When one S atom replacing one C atom at the (3,1)-type single Shockley SF on (0001) in SiC (silicon carbide) [P6<sub>3</sub>mc] (4H, Zhdanov sequence towards the Si face, q = 0) is calculated with r²SCAN (VASP), the relaxation volume (far from the fault) is 11.2 Å³.
When the N<sub>O</sub>–F<sub>O</sub> center in α-alumina [R-3c] (ground-state configuration in each charge state) is calculated with HSE (remark: the pair may not be bound; not checked against measurements), the relaxation volume (charge +2, Fermi level at the valence band top) is 6.2 Å³, the relaxation volume (charge +2, Fermi level at the conduction band bottom) is 22.7 Å³, the slope of the formation energy with tensile biaxial strain in the (001) plane (charge +2, Fermi level at the valence band top) is -35 meV/%, the slope of the formation energy with tensile strain under uniaxial stress along [100] (charge +2, Fermi level at the valence band top, minimum over orientations) is -22 meV/% and the slope of the formation energy with tensile strain under uniaxial stress along [100] (charge +2, Fermi level at the valence band top, maximum over orientations) is 5 meV/%.
When Mg on Ir's site in Ir [Fm-3m] is calculated with r²SCAN, the relaxation volume (216-site supercell) is 0.6 Å³, the distance from the defect atom to the nearest Ir atom is 2.73 Å and the Bader charge of the Mg defect atom is 1.65 e.
We ran HSEsol on a vacancy of Mg in MgO [Fm-3m] (in its lowest form at each charge) (remark: not checked against measurements) and found that its relaxation volume (charge -2, Fermi level at the valence band top) is 4.3 Å³, its relaxation volume (charge -2, Fermi level at the conduction band bottom) is -16.0 Å³, its slope of the formation energy with tensile biaxial strain in the (001) plane (charge -2, Fermi level at the valence band top) is -65 meV/% and its slope of the formation energy with tensile strain under uniaxial stress along [110] (charge -2, Fermi level at the valence band top) is -30 meV/%.
When Zr on Hf's site in monoclinic HfO2 [P21/c] (in its lowest form at each charge) is calculated with HSE (remark: not checked against measurements), the relaxation volume (charge 0) is 0.3 Å³, the slope of the formation energy with tensile biaxial strain in the (001) plane (charge 0) is -10 meV/% and the slope of the formation energy with tensile strain under uniaxial stress along [100] (charge 0) is -1 meV/%.
When the V<sub>Cu</sub>–W<sub>Cu</sub> center in Cu (copper) (lowest-energy state along the hop path) is calculated with GGA-PBEsol (remark: a rival form or path lies close; this method missed its lab check), the relaxation volume is 1.5 Å³.
We ran r²SCAN on interstitial Ta in β-Si3N4 [P63/m] (in its lowest form at each charge) (remark: not checked against measurements) and found that its relaxation volume (charge 0) is 4.3 Å³.
When the Cr<sub>i</sub>–B<sub>Si</sub> center in Si (silicon) (ground-state configuration in each charge state) is calculated with DD-r²SCAN, the relaxation volume (charge +1, Fermi level at the valence band top) is -8.6 Å³, the relaxation volume (charge +1, Fermi level at the conduction band bottom) is -11.3 Å³, the slope of the formation energy with tensile biaxial strain in the (001) plane (charge +1, Fermi level at the valence band top, minimum over orientations) is 34 meV/%, the slope of the formation energy with tensile biaxial strain in the (001) plane (charge +1, Fermi level at the valence band top, maximum over orientations) is 84 meV/%, the slope of the formation energy with tensile strain under uniaxial stress along [110] (charge +1, Fermi level at the valence band top, minimum over orientations) is 2 meV/% and the slope of the formation energy with tensile strain under uniaxial stress along [110] (charge +1, Fermi level at the valence band top, maximum over orientations) is 51 meV/%.
When Pt<sub>Al</sub> in AlN (aluminum nitride) (ground-state configuration in each charge state) is calculated with r²SCAN (remark: not checked against measurements), the relaxation volume (charge -1, Fermi level at the valence band top) is 8.8 Å³, the relaxation volume (charge -1, Fermi level at the conduction band bottom) is 2.1 Å³, the slope of the formation energy with tensile biaxial strain in the (001) plane (charge -1, Fermi level at the valence band top) is -281 meV/%, the slope of the formation energy with tensile strain under uniaxial stress along [100] (charge -1, Fermi level at the valence band top, minimum over orientations) is -118 meV/% and the slope of the formation energy with tensile strain under uniaxial stress along [100] (charge -1, Fermi level at the valence band top, maximum over orientations) is -64 meV/%.
We ran HSE on the V<sub>O</sub>–V<sub>O</sub> center in rhombohedral perovskite lanthanum aluminate (ground-state configuration in each charge state) (remark: rough, as the host's stress is far from linear; not checked against measurements) and found that its relaxation volume (charge 0) is -2.1 Å³, its slope of the formation energy with tensile biaxial strain in the (001) plane (charge 0) is 50 meV/%, its slope of the formation energy with tensile strain under uniaxial stress along [100] (charge 0, minimum over orientations) is -15 meV/% and its slope of the formation energy with tensile strain under uniaxial stress along [100] (charge 0, maximum over orientations) is 53 meV/%.
When the B<sub>C</sub>–As<sub>C</sub> center in C (carbon) [Fd-3m] (ground-state configuration in each charge state) is calculated with HSE, the relaxation volume (charge 0) is 12.2 Å³, the slope of the formation energy with tensile biaxial strain in the (001) plane (charge 0) is -633 meV/%, the slope of the formation energy with tensile strain under uniaxial stress along [110] (charge 0, minimum over orientations) is -315 meV/% and the slope of the formation energy with tensile strain under uniaxial stress along [110] (charge 0, maximum over orientations) is -312 meV/%.
When Mn<sub>i</sub> in GaN (gallium nitride) (lowest-energy state along the hop path) is calculated with HSE (remark: a rival form or path lies close; not checked against measurements), the relaxation volume (charge +2, Fermi level at the valence band top) is 14.3 Å³ and the relaxation volume (charge +2, Fermi level at the conduction band bottom) is 26.5 Å³.
We ran HSE on Pt on Zr's site in monoclinic ZrO2 [P21/c] (in its lowest form at each charge) (remark: not checked against measurements) and found that its relaxation volume (charge 0) is -1.2 Å³, its slope of the formation energy with tensile biaxial strain in the (001) plane (charge 0) is 93 meV/% and its slope of the formation energy with tensile strain under uniaxial stress along [100] (charge 0) is -4 meV/%.
We ran DD-r²SCAN on vanadium (V, which isn't a vacancy) on Ga's site in InGaZnO4 [P2/m] (with its cations ordered, in its lowest form at each charge) (remark: not checked against measurements) and found that its relaxation volume (charge +1, Fermi level at the valence band top) is 2.7 Å³ and its relaxation volume (charge +1, Fermi level at the conduction band bottom) is 6.4 Å³.
When a vacancy of Ga next to interstitial H in β-Ga2O3 [C2/m] (in its lowest form at each charge) is calculated with DD-r²SCAN (remark: not checked against measurements), the relaxation volume (charge -1, Fermi level at the valence band top) is -2.9 Å³ and the relaxation volume (charge -1, Fermi level at the conduction band bottom) is -10.1 Å³.